* Ga substitutional at the Mo site of freestanding single-layer 2H-MoTe₂: r2SCAN+rVV10 (remark: such values missed their lab check) charge-state transition level (-1/-2) referenced to the VBM 1.30 eV, charge-state transition level (-1/-2) under the CBM -0.12 eV, charge-state transition energy E(-1/-2) on the absolute vacuum scale -3.78 eV
* β-gallium(III) oxide, (Be(Ga)–Ti(Ga)) defect complex, in its lowest form at each charge: HSE06 hybrid DFT (remark: its two charges lie on unlike sites or axes; not checked against measurements) charge-state transition level (0/-1) referenced to the VBM 4.05 eV, pressure coefficient of ε(0/-1) − EV 17 meV/GPa, pressure derivative of the (0/-1) level depth below the conduction-band minimum 29 meV/GPa